Simulation summary

Crystal & Case & Functional & Remark & Mo 3d5/2 binding energy (referenced to the Fermi level, calibrated to one measured line) [eV] & Mo 3d5/2 binding energy shift relative to the substrate peak [eV] & Initial-state contribution to the substrate-referenced molybdenum 3d5/2 binding-energy shift [eV] & Final-state component of the Mo 3d5/2 CLS (referenced to the substrate line) [eV] \\
\hline
pristine Mo(110) & surface Mo atom (bonded to 10 Mo, and to O of the adsorbate; 0.1 Å above the adsorbate-free surface's top heavy atom; one of 2 alike) beside intact adsorbed CO2, adsorbate coverage of 0.89 per nm² & r2SCAN ΔSCF on r2SCAN+rVV10 geometries & at best metastable, as a reacted form is lower & 227.87 & -0.03 & 0.12 & -0.15 \\